CsLuNiSe3 (P21/m)
functional: r²SCAN+rVV10
net moment: 0.00 μB per atom

Mg4AuGe (P4/mmm)
functional: r²SCAN
interband ε2 (3 eV): 11
interband ε2 (5 eV): 4.2